Simulation summary

Calculations on an ordered monolayer of the carboxylic acid C9H18O2 (R-COOH → RCOO* + ½ H2, R = octyl) on bare CoSi2(111), ending in a Si-Co-Si trilayer (packing density 4.1 molecules/nm², 2 per supercell) with BEEF-vdW on rev-vdW-DF2 geometries (remark: this kind of calculation missed its lab check; such changes were mostly too negative) yield a work function change upon coating of -2.56 eV.
With BEEF-vdW on rev-vdW-DF2 geometries, we obtain for an ordered monolayer of the sulfonic acid C8H18O3S (R-SO3H → RSO3* + ½ H2, R = octyl) on clean silver (111) surface (packing density 3.47 molecules/nm², 1 per supercell) (remark: this kind of calculation missed its lab check; such changes were mostly too negative) a work function change upon coating of -0.62 eV.
With r2SCAN+rVV10 on rev-vdW-DF2 geometries, we obtain for an ordered monolayer of the phosphonic acid C12H24F3O3P (R-PO(OH)2 → RPO3H* + H*, R = 12,12,12-trifluorododecyl, H* on a surface anion) on TiO2 (anatase, (101) surface, no adsorbates) (packing density 2.58 molecules/nm², 1 per supercell) (remark: this kind of calculation missed its lab check; such changes were mostly too negative) a Φ_coated − Φ_uncoated (step in E_vac at zero band bending) of -1.11 eV.
With rev-vdW-DF2, we obtain for an ordered monolayer of the phosphonic acid C12H27O3P (R-PO(OH)2 → RPO3H* + ½ H2, R = dodecyl) on clean copper (110) surface (packing density 4.46 molecules/nm², 2 per supercell) (remark: this kind of calculation missed its lab check; such changes were mostly too negative; a thicker slab binds a little more weakly) a work function change upon coating of -0.49 eV.